DFT results

We ran PBEsol on HfWO<sub>5</sub> [Cm] and found that its a-axis length is 13.21 Å, its b-axis lattice constant is 3.835 Å, its lattice parameter c is 3.904 Å, its theoretical density is 7.430 g/cm³, its mean nearest-neighbour distance is 1.891 Å and its ∠(a, c) of the conventional cell is 90.34 °.
We ran rev-vdW-DF2 on InScAsCl [R3m] (at 4 GPa) and found that its calculated lowest direct band-gap energy E<sub>dir</sub> is 1.331 eV.